First-principles data

LDA predicts that a neutral Si-on-Sn antisite in SnSi3Ge4 (space group R3m) (32-atom cell) has a density of states N(E) averaged over approximately EF ± 0.4 eV of 0.057 states/eV per atom.

r²SCAN predicts that TaW (space group Pm-3m) has a density of states N(E) averaged over approximately EF ± 0.4 eV of 0.665 states/eV per atom, an orientationally averaged unscreened plasma frequency of 8.238 eV and a ρ × λ (directional average) of 6.098 10⁻¹⁶ Ω m².